Simulation summary

We ran DFT (PBE) on the (010) surface of Nb3CN2 [Immm] (4.4 Å film) and found that its surface energy is 1.23 J/m2.
When the (100) surface of TiPtSi2 [Pmn21] (6.1 Å film) is calculated with DFT (PBE), the surface energy is 1.07 J/m2.
We ran DFT (PBE) on a (0 1 0)-oriented LiCoF₄ surface [No. 14] (4.8 Å thin film) (remark: not the ground state) and found that its surface energy is 0.29 J/m2.
We ran DFT (PBE) on a (101̄0)-oriented VTaC₂ surface [No. 166] (4.4 Å thin film) and found that its surface energy is 3.50 J/m2.
We ran DFT (LDA) on a (0 1 0)-oriented CdZnO₂ surface [No. 26] (6.0 Å thin film) (remark: doubtful: it includes the strain energy of another functional's geometry) and found that its surface energy is 1.01 J/m2.
We ran EAM (force field) on a (0001)-oriented dhcp Al surface (4.7 Å thin film) and found that its surface energy is 0.85 J/m2. In the lab, Al (Fm-3m) shows a mean surface energy of 0.98 J/m².
We ran DFT (PBEsol) on the (0001) surface of hcp Cd [P63/mmc] (10.6 Å film) and found that its surface energy is 0.36 J/m2. Measurements on Cd (phase not stated) find a mean surface energy of 0.675 J/m² (563 to 573 K).
We ran DFT (PBE) on a (1 0 0)-oriented ZrTiSi₂ surface [No. 31] (3.7 Å thin film) (remark: doubtful: it includes the strain energy of another functional's geometry) and found that its surface energy is 1.87 J/m2.
We ran DFT (PBE) on a (0 0 1)-oriented NbW surface [No. 67] (9.2 Å thin film) and found that its surface energy is 2.20 J/m2.
We ran DFT (PBEsol) on the (010) surface of ZrTiO4 [P21/m] (5.8 Å film) and found that its surface energy is 0.40 J/m2.
When a (1 1 0)-oriented HfSnS₄ surface [No. 74] (5.1 Å thin film) is calculated with DFT (PBEsol), the surface energy is 0.44 J/m2.
We ran DFT (PBE) on a (0 0 1)-oriented rock-salt ScSb surface (11.8 Å thin film) and found that its surface energy is 0.52 J/m2.
We ran PW91 on a (101̄0)-oriented PdSe surface [No. 194] (13.3 Å thin film) (remark: doubtful: it includes the strain energy of another functional's geometry) and found that its surface energy is 0.47 J/m2.
We ran DFT (PBE) on a (0 0 1)-oriented rock-salt VC surface (6.3 Å thin film) and found that its surface energy is 1.23 J/m2. In experiments on VC (Fm-3m), the mean surface energy is 1.35 J/m².
We ran DFT (PBE) on a (112̄0)-oriented CdZnTe₂ surface [No. 156] (4.4 Å thin film) and found that its surface energy is 0.18 J/m2.
When a (1 1 0)-oriented rock-salt ZnO surface (6.0 Å thin film) is calculated with DFT (PBE) (remark: doubtful: it includes the strain energy of another functional's geometry), the surface energy is 1.32 J/m2.
We ran DFT (PBE) on the (11-20) surface of MoP [P-6m2] (9.6 Å film) (remark: doubtful: it includes the strain energy of another functional's geometry) and found that its surface energy is 2.41 J/m2.
We ran DFT (PBEsol) on the (0001) surface of dhcp Co [P63/mmc] (13.9 Å film) and found that its surface energy is 2.46 J/m2. Experimentally, Co (phase not stated) has a mean surface energy of 2.282 J/m² (high temperature, printed temperature unit doubtful).
When a (112̄0)-oriented WCr₂P₃ surface [No. 187] (9.3 Å thin film) is calculated with DFT (r2SCAN) (remark: doubtful), the surface energy is 2.60 J/m2.
We ran PET-MAD-S 1.6 (machine-learned potential) on a (1 1 0)-oriented ZrTiSi₄ surface [No. 22] (6.4 Å thin film) and found that its surface energy is 2.12 J/m2.
We ran PET-OMAD-S (machine-learned potential) on the (11-20) surface of InGa2P2Sb [P3m1] (8.1 Å film) and found that its surface energy is 0.45 J/m2.
When a (112̄0)-oriented MgBi₂TiO₆ surface [No. 148] (5.6 Å thin film) is calculated with DFT (PBEsol), the surface energy is 0.48 J/m2.
We ran DFT (PBE) on the (001) surface of fcc Ir [Fm-3m] (3.8 Å film) (remark: doubtful: it includes the strain energy of another functional's geometry) and found that its surface energy is 2.96 J/m2.
We ran PET-OMat-S (machine-learned potential) on the (100) surface of rutile VO2 [P42/mnm] (6.9 Å film) and found that its surface energy is 1.04 J/m2.
We ran DFT (PBEsol) on the (111) surface of Cu3Pt [Pm-3m] (10.6 Å film) and found that its surface energy is 1.74 J/m2.
We ran DFT (PBE) on a (112̄0)-oriented SiC surface [No. 194] (8.6 Å thin film) (remark: doubtful: it includes the strain energy of another functional's geometry) and found that its surface energy is 2.60 J/m2. As measured, SiC (hexagonal, P63mc) has a mean surface energy of 3 J/m².
When a (1 0 0)-oriented MnNbO₄ surface [No. 119] (5.9 Å thin film) is calculated with DFT (PBE), the surface energy is 0.52 J/m2.
We ran DFT (PBEsol) on a (1 1 0)-oriented rock-salt LaSb surface [No. 225] (11.4 Å thin film) and found that its surface energy is 1.06 J/m2.
When a (112̄0)-oriented TiNb₂MoN₄ surface [No. 187] (5.8 Å thin film) is calculated with PET-MAD-S 1.6 (machine-learned potential), the surface energy is 2.71 J/m2.
When a (101̄0)-oriented Sc₂InAl₃N₆ surface [No. 157] (9.8 Å thin film) is calculated with PET-OMat-S+D3(BJ) (machine-learned potential), the surface energy is 1.71 J/m2.
When a (112̄0)-oriented GeSi₃C₃Sn surface [No. 160] (8.4 Å thin film) is calculated with DFT (r2SCAN) (remark: doubtful: it includes the strain energy of another functional's geometry), the surface energy is 1.03 J/m2.
When a (1 0 1)-oriented θ-Al₂Cu surface (9.5 Å thin film) is calculated with EAM (force field), the surface energy is 1.22 J/m2.